Sc₂InGaN₄ in Pmm2, -0.5% biaxial strain in the (001) plane; DFT-PBE; energy relative to the unstrained cell 0.807 meV/atom; mean in-plane stress, positive in tension -2.063 GPa
NbS₂, nanosheet; DFT (LDA); work function 6.33 eV
Cu₆SnSb in Pmm2, +3% uniaxial strain along [001]; PBE+D3 (remark: doubtful); energy relative to the unstrained cell 3.182 meV/atom
CdBi₂SnS₆, nanosheet; DFT-PBE (remark: doubtful); electron affinity 5.34 eV
FeNiV₂O₈ in C2/m; DFT-r2SCAN; largest spin moment on one atom 3.990 μB
SnGe₃Si₂N₈ in Pm, +1% biaxial strain in the (010) plane, other dimensions held; DFT-PBE; energy relative to the unstrained cell 3.020 meV/atom; mean in-plane stress, positive in tension 4.020 GPa
6H-ZnS, -4.5% biaxial strain in the (0001) plane; DFT-PBEsol; theoretical smallest direct gap 1.860 eV; vs experiment: unstrained ZnS (6H, P63mc): band gap = 3.84 eV
La₂FeAlO₆ in P4/mmm, at 10 GPa; BLYP; density of states within about 0.2 eV of the Fermi level 0.245 states/eV per atom; spin polarisation near the Fermi level -58.82 %
TiSi in Cmmm, +0.8% biaxial strain in the (010) plane; DFT-PBEsol; lattice constant a 3.660 Å; lattice constant b 4.063 Å; lattice constant c 3.816 Å; density 4.446 g/cm³; mean distance to the nearest neighbour 2.644 Å; shortest distance from Si to its first shell of neighbours 2.644 Å; vs experiment: unstrained TiSi (Pnma): density = 4.32 g/cm³ (X-ray)
Cs₄BiTaCl₁₂ in P-3m1; DFT (LDA); theoretical band gap 1.33 eV
Ba3SrBi2 in Immm, +1.5% biaxial strain in the (010) plane; DFT-PBE; volume 46.1 Å³/atom
FeNi₂Pt in Pmmm; DFT-PBEsol; density of states within about 0.2 eV of the Fermi level 1.078 states/eV per atom; mean Fermi velocity 2.657 10⁵ m/s; spin polarisation near the Fermi level -55.10 %; largest spin moment on one atom 2.822 μB
NbPCl in R3m; PBE+D3(BJ); formation energy -0.58 eV/atom
CaPbHf₂O₆ in P4/mmm, on the lattice of SrPbHf2O6; DFT-PBE (remark: doubtful); hole mass (harmonic mean over directions) 1.905 m_e
In₃PSb₂ in I-4m2; DFT-PBE (remark: without LO-TO splitting); highest zone-center phonon frequency 262 cm-1
TiZr₂TaSi₄ in Pmm2; PET-OMat-S (machine-learned potential); formation energy -0.45 eV/atom